First-principles data

LiCd2GaSe4 in I-4; r²SCAN; shear modulus (Hill average) 17.69 GPa; Young's modulus (Hill average) 46.98 GPa; elastic constant C11 60.60 GPa; elastic constant C12 40.07 GPa; elastic constant C13 37.46 GPa
Pt2Ni3IrAl6 in Amm2; PET-OMat-S (machine-learned potential); shear modulus (Hill average) 47.76 GPa; Young's modulus (Hill average) 131.4 GPa; Poisson's ratio (Hill average) 0.376; longitudinal speed of sound in a polycrystal 4.993 km/s; transverse speed of sound in a polycrystal 2.228 km/s; elastic Debye temperature 316.4 K